We ran rev-vdW-DF2 on Cu(hfac)2 adsorbed on Al-terminated θ-CuAl2(001) precovered with 10.9 H per nm² (1.83 nm² cell, hfac: hexafluoroacetylacetonate) (remark: the surface itself rearranges; the layer rearranges into a higher form than its reference, and a lower one may exist; it may split as it lands) and found that its longest intra-adsorbate O-C bond length is 1.50 Å, its largest C-C bond length inside the adsorbate is 1.52 Å and its longest intra-adsorbate C-F bond length is 1.42 Å.